Calculated properties

monoclinic SnCuAg$_{2}$ (space group Pm, #6), +1.2% biaxial strain in the (001) plane
functional: GGA-PBEsol
density of states within about 0.2 eV of the Fermi level: 0.280 states/eV per atom
mean in-plane stress, positive in tension: 1.124 GPa

monoclinic Nb$_{3}$Al$_{3}$N$_{8}$ (space group Pm, #6), on the lattice of Al3V3N8
functional: GGA-PBEsol
mean distance to the nearest neighbour: 1.860 Å
mean distance from the Nb site to its 4 nearest neighbours: 1.920 Å